Computed values

hybrid DFT (HSE06) gives FeCuC5N6O (space group I4mm) (+2.4% biaxial strain in the (001) plane, other dimensions held) (remark: doubtful: two programs disagree under PBEsol) a shortest bond length from N to its first coordination sphere of 1.112 Å.